{"formula": "RhPt2Ge4 (010)", "sg": "C2/m", "case": "8.4 Å thick layer", "xc": "WC", "remark": "doubtful: it includes the strain energy of another functional's geometry", "surface energy σ [J/m2]": 1.46}
{"formula": "BaLa2SnO6 (001)", "sg": "P2_1/c", "case": "4.4 Å thick layer", "xc": "DFT-HSE06", "ionization potential (IP) [eV]": 4.16}
{"formula": "Mo2RuTe4", "sg": "P-1", "xc": "HSEsol", "remark": "doubtful", "average electron effective mass [m0]": 0.82}
{"formula": "MgRh2BiO6", "sg": "R3", "xc": "HSEsol", "remark": "doubtful: the average over energy may be far from the value at the Fermi level itself, and can even change the other way", "near-Fermi-level density of states (DOS, window half-width ≈ 0.4 eV) [states/eV per atom]": 0.240}
{"formula": "CaRh2Ge2", "sg": "P4/nmm", "xc": "DFT-r2SCAN", "near-Fermi-level density of states (DOS, window half-width ≈ 0.4 eV) [states/eV per atom]": 0.446}
{"formula": "BaLaAu4", "case": "(11-20)-oriented film, thickness: approx. 7 Å, indexing: ordered cell", "xc": "TM", "remark": "doubtful", "near-Fermi-level density of states (DOS, window half-width ≈ 0.2 eV) [states/eV per atom]": 0.521}
{"formula": "chalcopyrite magnesium germanium diarsenide", "xc": "DFT-r2SCAN", "length of lattice vector a [Å]": 5.966, "c-axis length [Å]": 11.09}
{"formula": "CaMgAg4Au", "sg": "I-4m2", "xc": "BEEF-vdW", "formation energy per atom [eV atom⁻¹]": -0.27}